Simulation summary

Q: What does r²SCAN+rVV10 give for monoclinic Br1 Cu1 H6 N2 (space group No. 15)?
A: The modulus of rigidity (G) is 6 GPa and the elastic modulus (E) is 15 GPa.

Q: What does r²SCAN+rVV10 give for monoclinic Gd1 In7 Se20 (space group No. 4)?
A: The modulus of rigidity (G) is 7 GPa and the elastic modulus (E) is 19 GPa.

Q: What does DFT (r2SCAN) give for trigonal Ba3 Ga3 Ge2 O14 Ta1 (space group No. 150)?
A: The modulus of rigidity (G) is 45 GPa and the elastic modulus (E) is 118 GPa.

Q: What does DFT (r2SCAN) give for CuNi3O5 (space group Cm)?
A: The modulus of rigidity (G) is 44 GPa and the elastic modulus (E) is 113 GPa.

Task: estimate the DFT (r2SCAN) result for orthorhombic Lu1 Mn1 P1 (space group No. 62).
Answer: modulus of rigidity (G) 84 GPa and elastic modulus (E) 201 GPa

Q: What does DFT (r2SCAN) give for triclinic Be1 Cu7 Lu6 Pt14 (space group No. 2)?
A: The modulus of rigidity (G) is 66 GPa and the elastic modulus (E) is 176 GPa.

Task: estimate the DFT (r2SCAN) result for monoclinic Hf5 N8 Ti2 (space group No. 12).
Answer: modulus of rigidity (G) 179 GPa and elastic modulus (E) 437 GPa

Task: estimate the DFT (r2SCAN) result for monoclinic Cs1 Hf6 N9 Na2 (space group No. 12).
Answer: modulus of rigidity (G) 68 GPa and elastic modulus (E) 174 GPa